Computed values

We ran r²SCAN on hexagonal TaRu7 (P-6m2, #187) and found that its resistivity temperature coefficient α at 300 K is 0.37 % per K, its volume resistivity at 77 K is 3.1 μΩ cm, its resistivity of a 8 nm nanowire along the most favorable of the three axes at 300 K is 23 μΩ cm, its current-weighted average electron MFP ⟨ℓ⟩ at 300 K is 3.7 nm, its Drude lifetime τD at T = 300 K is 6.0 fs and its carrier thermal conductivity at 300 K according to the Wiedemann–Franz law is 31 W/(m K).
We ran r²SCAN on CaIrSi3 (I4mm) and found that its resistivity temperature coefficient α at 300 K is 0.38 % per K, its volume resistivity at 77 K is 4.3 μΩ cm, its resistivity of a 8 nm nanowire along the most favorable of the three axes at 300 K is 42 μΩ cm, its current-weighted average electron MFP ⟨ℓ⟩ at 300 K is 5.4 nm, its Drude lifetime τD at T = 300 K is 7.4 fs and its carrier thermal conductivity at 300 K according to the Wiedemann–Franz law is 22 W/(m K).